{"compound": "fluorite-type cobalt disilicide", "space_group": "#225", "measured": "CoSi2 (Fm-3m): bulk modulus 158 GPa (298 K, 660 Å film on Si(100), from fitted C11 and C12, Brillouin scattering)", "method": "GFN1-xTB (tight binding)", "bulk modulus [GPa]": 174}
{"compound": "CoZnO2", "space_group": "#115", "method": "MACE-MPA-0 (machine-learned potential)", "bulk modulus [GPa]": 136}
{"compound": "AlNbO4", "space_group": "Pbcn", "method": "DFT-PBEsol", "bulk modulus [GPa]": 242}
{"compound": "Pb6Sn2Se7Te", "space_group": "#6", "method": "PET-OMAD-S (machine-learned potential)", "bulk modulus [GPa]": 47}
{"compound": "ThNi2", "space_group": "#227", "method": "DFT-PBEsol", "bulk modulus [GPa]": 147}
{"compound": "CuTaO3", "space_group": "R-3c", "method": "DFT-PBE", "bulk modulus [GPa]": 216}
{"compound": "W2SSe3", "space_group": "#164", "method": "PBE+D3(BJ)", "bulk modulus [GPa]": 59}
{"compound": "SnSiO4", "space_group": "P-421m", "method": "MACE-MPA-0 (machine-learned potential)", "bulk modulus [GPa]": 210}